Computed values

## Nb monomer on Ti(0001)
r2SCAN+rVV10 results
remark: this method missed its lab check on metal adatoms; functionals disagree on its spin
adsorption energy from the free atom (negative if bound): -5.186 eV

## isolated Co_ad on Cu(111) with a 1/4 ML N adlayer
r2SCAN+rVV10 results
remark: this method missed its lab check on metal adatoms; the adatom is metastable, as it's lower once it enters or rearranges the surface; functionals disagree on its spin; the added element's arrangement is assumed
adsorption energy from the free atom (negative if bound): -5.219 eV

## single Nb atom adsorbed on clean GaN(10-10)
rev-vdW-DF2 results
remark: the same calculation in r2SCAN+rVV10 missed its lab check on metal adatoms; the adatom is metastable, as it's lower once it enters or rearranges the surface
adsorption energy from the free atom (negative if bound): -5.467 eV

## lone silicon adatom on monolayer MoTe2
GGA-PBEsol results
remark: not checked against measurements; functionals disagree on its spin
adsorption energy from the free atom (negative if bound): -1.640 eV

## Ge/1T-HfS2 monolayer (single adatom)
HSE06+D3(BJ)//r2SCAN+rVV10 results
remark: not checked against measurements; the program warned about an electronic state; may depend on the cell and k-mesh
adsorption energy from the free atom (negative if bound): -1.911 eV

## isolated Y atom on pristine Pnma-NiSi(010) (b < a, c)
r2SCAN+rVV10 results
remark: this method missed its lab check on metal adatoms; the adatom is metastable, as it's lower once it enters or rearranges the surface; the thin slab distorts; the surface is metastable, as it has a lower form
adsorption energy from the free atom (negative if bound): -6.166 eV

## Nb monomer on Au(111)
r2SCAN+rVV10 results
remark: this method missed its lab check on metal adatoms; the adatom is metastable, as it's lower once it enters or rearranges the surface
adsorption energy from the free atom (negative if bound): -3.537 eV

## Mg monomer on Al(111)
r2SCAN+rVV10 results
remark: this method missed its lab check on metal adatoms
adsorption energy from the free atom (negative if bound): -1.232 eV

## a single P adatom on monolayer WSe2
GGA-PBEsol results
remark: not checked against measurements
adsorption energy from the free atom (negative if bound): -0.631 eV

## single Co adatom on Ta(110) with 0.25 ML Si substituted into the top layer
GGA-PBEsol results
remark: the same calculation in r2SCAN+rVV10 missed its lab check on metal adatoms; the adatom is metastable, as it's lower once it enters or rearranges the surface; probably depends on the cell's size; the added element's arrangement is assumed
adsorption energy from the free atom (negative if bound): -5.826 eV

## single Al adatom on Si(100)-(2×1), with one OH and one H on each dimer, and every OH on the same side of the row
HSE06+D3(BJ)//r2SCAN+rVV10 results
remark: the same calculation in r2SCAN+rVV10 missed its lab check on metal adatoms; the adatom is only metastable, as it can react with the surface; may depend on the cell and k-mesh
adsorption energy from the free atom (negative if bound): -1.819 eV

## single Ni adatom on monolayer h-BN under 3% of biaxial tension
HSE06+D3(BJ)//r2SCAN+rVV10 results
remark: the same calculation in r2SCAN+rVV10 missed its lab check on metal adatoms
adsorption energy from the free atom (negative if bound): -0.336 eV

## Mg/1T-SnS2 monolayer (single adatom)
GGA-PBEsol results
remark: the same calculation in r2SCAN+rVV10 missed its lab check on metal adatoms
adsorption energy from the free atom (negative if bound): -2.265 eV

## Ga monomer on Ni(100)
RPBE results
remark: the same calculation in r2SCAN+rVV10 missed its lab check on metal adatoms
adsorption energy from the free atom (negative if bound): -3.263 eV

## F monomer on Hf(0001)
RPBE results
remark: not checked against measurements; the program warned about an electronic state; the slab's magnetism may be an artefact
adsorption energy from the free atom (negative if bound): -6.091 eV

## a single Os adatom on graphene
GGA-PBEsol results
remark: the same calculation in r2SCAN+rVV10 missed its lab check on metal adatoms
adsorption energy from the free atom (negative if bound): -1.749 eV